We ran DFT-PBEsol on Mg-doped, O-deficient Pca2_1 ZrO$_2$ with Mg on 3.12% of cation sites and O vacancies on 1.56% (charge-compensating) plus 1.56% (uncompensated) of the O sites (stress-free, one quasi-random Zr31MgO62 cell, uniform polarization reversal with the polar and spacer layers swapping roles) (remark: not checked against measurements) and found that its polarization switching barrier is 40.1 meV per formula unit, its energy difference between the reversed and initial states at fixed dopant positions is 20.6 meV per formula unit and its ½ΔP on switching, c-axis component is 53.9 μC cm⁻².

We ran DFT (LDA) on Pca2₁ Hf$_{0.5}$Zr$_{0.5}$O$_2$:N (3.12% anion-site substitution, 1.56% of O sites vacant for charge compensation) ((001) film at 0% biaxial strain, one quasi-random Hf16Zr16O61N2 cell, uniform polarization reversal with oxygen crossing the cation planes, through Pbcm) (remark: not checked against measurements) and found that its polarization switching barrier is 166.3 meV per formula unit, its energy difference between the reversed and initial states at fixed dopant positions is 17.0 meV per formula unit and its ½ΔP on switching, c-axis component is 67.1 μC cm⁻².

We ran DFT (r2SCAN) on Mg-doped, O-deficient Pca2_1 ZrO$_2$ with Mg on 3.12% of cation sites and O vacancies on 1.56% (charge-compensating) plus 3.12% (uncompensated) of the O sites (stress-free, one quasi-random Zr31MgO61 cell, uniform polarization reversal through the tetragonal structure) (remark: not checked against measurements) and found that its polarization switching barrier is 41.3 meV per formula unit, its energy difference between the reversed and initial states at fixed dopant positions is 19.2 meV per formula unit and its ½ΔP on switching, c-axis component is 47.7 μC cm⁻².

We ran HSE06 on r²SCAN+rVV10 geometries on Sr- and Nb-codoped o-Hf$_{0.5}$Zr$_{0.5}$O$_2$ (Pca2₁), Sr at 6.25% and Nb at 12.5% of the cation sublattice (stress-free, one quasi-random Hf13Zr13Nb4Sr2O64 cell, lowest unconstrained path found for polarization reversal in 32 formula units) (remark: not checked against measurements; its saddle is one of uniform reversal) and found that its polarization switching barrier is 24.2 meV per formula unit.

We ran r²SCAN+rVV10 on In-doped polar orthorhombic HfO$_2$ (Pca2₁) with In on 6.25% of cation sites and charge-compensating vacancies on 1.56% of O sites ((111) film at -2% biaxial strain, one quasi-random Hf30In2O63 cell, lowest unconstrained path found for polarization reversal in 32 formula units) (remark: not checked against measurements) and found that its polarization switching barrier is 33.2 meV per formula unit.

We ran r²SCAN+rVV10 on wurtzite ZnO with Li on 8.33% of the cation sites and compensating vacancies on 4.17% of the O sites (stress-free, one quasi-random Zn44Li4O46 cell, lowest unconstrained path found for polarization reversal in 48 formula units) (remark: not checked against measurements) and found that its polarization switching barrier is 51.6 meV per formula unit.

We ran DFT (r2SCAN) on Ca- and W-codoped o-Hf$_{0.5}$Zr$_{0.5}$O$_2$ (Pca2₁), Ca at 3.12% and W at 3.12% of the cation sublattice (stress-free, one quasi-random Hf15Zr15CaWO64 cell, uniform polarization reversal with the polar and spacer layers swapping roles) (remark: not checked against measurements) and found that its polarization switching barrier is 47.9 meV per formula unit, its energy difference between the reversed and initial states at fixed dopant positions is 0.4 meV per formula unit and its ½ΔP on switching, c-axis component is 50.5 μC cm⁻².

We ran r²SCAN+rVV10 on wurtzite AlN with Zn on 16.7% of the cation sites and Zr on 16.7% of the cation sites ((0001) film at +3% biaxial strain, one quasi-random Al32Zn8Zr8N48 cell, uniform polarization reversal through the layered hexagonal structure) (remark: not checked against measurements) and found that its polarization switching barrier is 150.8 meV per formula unit, its energy difference between the reversed and initial states at fixed dopant positions is -6.8 meV per formula unit and its ½ΔP on switching, c-axis component is 101.6 μC cm⁻².